First-principles data

LiAg₃Pt₂O₆ (C2/m), neutral vacancy on the O sublattice
functional: HSE06
change of the net moment by a vacancy: 0.00 μB